Calculated properties

Compound	Space group	Method	Mean atomic volume [Å³ per atom]
tetragonal Al₃LiAs₂Se₂	P-4m2, no. 115	r2SCAN+rVV10	23
monoclinic Mg₂SrBa₅Si₄O₁₆	P2/c, no. 13	r2SCAN	14
orthorhombic Cu₂Zr₂GeSi	Cmcm, no. 63	r2SCAN	16
orthorhombic MoWTe₄	Pmc2₁, no. 26	vdW-DF-cx	25